First-principles data

amorphous Al0.6Si0.4O1.7 on InAlAs2 / DFT (r2SCAN) (remark: a learned potential made the glass; this method failed its lab check) / insulator density: 2.423 g/cm³ / insulator's optical permittivity: 2.313
R-3m NaInS2(10-14) on R-3m Bi2GeTe4(0001) / r2SCAN+rVV10 / work of separation: 0.30 J/m² / shortest distance across: 3.32 Å / interface dipole: 0.16 eV
La0.5Bi0.5ScO3/K0.5Na0.5NbO3 on KTaO3(001) / a dielectric-dependent hybrid + SOC / hole barrier from the first layer into the second: 0.803 eV / computed first layer's gap: 3.815 eV / computed second layer's gap: 2.963 eV
F-43m AlAs(110) on I-42d ZnSnAs2(110) / r2SCAN+rVV10 with HSE06 band edges (remark: not checked against measurements) / valence offset (film less substrate): -0.77 eV / conduction offset (film less substrate): 0.57 eV
ZnP2(001) deposited on hexagonal BN(0001) / r2SCAN+rVV10 with HSE06 band edges / valence offset (film less substrate): 1.57 eV / conduction offset (film less substrate): -1.83 eV
Sc on top of SiGe(100) / DFT (r2SCAN) / interface energy: -2.59 J/m²
NaCl(110) deposited on HfGeTe4(010) / r2SCAN+rVV10 with HSE06 band edges / valence offset (film less substrate): -3.02 eV / conduction offset (film less substrate): 3.02 eV
Ti2Ga3 on top of Ga2AsSb(110) / r2SCAN with HSE06 band edges (remark: this method failed its lab check) / electron barrier: 0.04 eV / hole barrier: 0.37 eV
interface of In0.125Al0.875As0.3125Sb0.6875 with InAs on a (001) InAs substrate / HSE06 + SOC / electron barrier from the first layer into the second: -1.297 eV / hole barrier from the first layer into the second: 0.149 eV / computed first layer's gap: 1.448 eV / computed second layer's gap: 0.300 eV
Ni(001) on ZnF2(110) (rutile structure) / r2SCAN+rVV10 / spacing: 1.64 Å
interface between Co(0001) and antifluorite-type Li2O(111) / r2SCAN+rVV10 / spacing: 2.52 Å
amorphous Zr0.6Al0.4O1.1N0.47 on GaN / dielectric-dependent PBE0 (remark: a learned potential made the glass) / computed insulator gap: 4.071 eV
GaN/In0.1875Al0.5625Ga0.25N on GaN(0001) / HSE06 + SOC (remark: this method failed a lab check: barrier for holes) / hole barrier from the first layer into the second: 0.195 eV
MgS0.5Te0.5/MgS0.125Se0.3125Te0.5625 on GaSb(001) / HSE06 + SOC / electron barrier from the first layer into the second: -0.032 eV / hole barrier from the first layer into the second: -0.093 eV / computed first layer's gap: 2.958 eV / computed second layer's gap: 2.833 eV
Au on top of AlGaN2(000-1) / r2SCAN with HSE06 band edges (remark: this method failed its lab check) / electron barrier: 3.40 eV / hole barrier: 0.79 eV
interface between Bi(0001) and B-type pentoxide-type Ta2O5(100) / r2SCAN+rVV10 with HSE06 band edges / electron barrier: 0.57 eV
La2Hf2O7(110) grown on cubic CdSe(110) / r2SCAN+rVV10 / work of separation: 0.47 J/m² / shortest distance across: 2.15 Å / interface dipole: -0.81 eV
TmIn3(110) grown on Bi2Sn2O7(110) / r2SCAN+rVV10 (remark: this method failed a lab check: work of separation) / work of separation: 2.20 J/m²
Ni2Si(001) grown on CuPN2(110) / r2SCAN+rVV10 / shortest distance across: 1.77 Å / interface dipole: -0.57 eV
NiSi0.5Ge0.5(10-1)/Si0.5Ge0.5(111) interface with Mo substituted for Ni, 1.88×10¹⁴ cm⁻² / hybrid DFT (HSE06) (remark: an idealized interface; the same calculation in r2SCAN failed its lab check) / energy relative to the main interface site (in place of Ni, in the second atomic layer of NiSi0.5Ge0.5): -0.01 eV / energy relative to the main interface site (in place of Ni, in the interior of NiSi0.5Ge0.5): 0.93 eV
interface between W(110) and ThH2-type Pt2Si(100) / r2SCAN+rVV10 / work of separation: 4.31 J/m² / work of adhesion (at most twice the metal's surface energy): 4.31 J/m² / contact angle: 84 degrees / spacing: 2.14 Å
interface between Ag(001) and rutile-type IrO2(101) / r2SCAN+rVV10 / work of separation: 1.57 J/m² / work of adhesion (at most twice the metal's surface energy): 1.57 J/m² / contact angle: 78 degrees / spacing: 1.82 Å
Ba2ZrO4(001) grown on LaYO3(100) / r2SCAN+rVV10 / work of separation: 0.71 J/m² / shortest distance across: 2.58 Å / interface dipole: -1.63 eV
interfacial H interstitial in the C49-TiSi2(010)/Si(001) contact, 1.69×10¹⁴ cm⁻² / DFT (r2SCAN) (remark: another sort of site lies lower; an idealized interface; this method failed its lab check) / shift of the electron barrier (doped less clean): 0.02 eV